formula, space group, case, theory, calculated lowest direct bandgap [eV], energy difference ΔE with respect to the unstrained lattice [meV/atom], shear stress [GPa]
V6Pb2BaO18, C2, +3% shear strain between [001] and [010], HISS, 4.757, 0.854, 0.613